Calculated properties

When Sr2AcYO4I2 [Amm2] is calculated with revTPSS (remark: doubtful: it includes the strain energy of another functional's geometry), the mixing enthalpy with respect to I4mm SrAcO2I and I4mm SrYO2I is -2.656 meV per atom.